Simulation summary

Q: What does a mean-field microkinetic model on RPBE//rev-vdW-DF2 (worse than guessing on published processes) give for thermal ALD of rhodium on Rh(111) with Rh(N,N'-dimethylacetamidinate)(CO)2 followed by (CH3)2NNH2 (doses: 10 Pa for 2 s then 100 Pa for 10 s, with 5 s purges, Me-amd: N,N'-dimethylacetamidinate) (remark: this model missed its lab check; the model has no sink for the precursor's carbon, so any that stays limits growth; unlimited, CVD-like growth from an endless supply of gas, with solid C favoured)?
A: The net Rh loading per cycle at T = 100 °C is 0.93 atoms/nm² and the net Rh loading per cycle at T = 400 °C is 32 atoms/nm².

Q: What does a mean-field microkinetic model on optB88-vdW//rev-vdW-DF2 (worse than guessing on published processes) give for thermal ALD of RhSi on Si-terminated MnP-type RhSi(011) (axes b < a < c) from RhCp(CO)2, then SiHCl3, then H2 (doses: 10 Pa for 2 s then 100 Pa for 10 s then 100 Pa for 10 s, with 5 s purges) (remark: this model missed its lab check; the model has no sink for the precursor's carbon, so any that stays limits growth; some by-products' volatility is assumed; no growth of RhSi, with solid C favoured; that may be false, as this functional puts deposition too far uphill; not yet steady)?
A: The net Rh loading per cycle at T = 100 °C is 0.00 atoms/nm² and the net Si loading per cycle at T = 100 °C is 0.00 atoms/nm².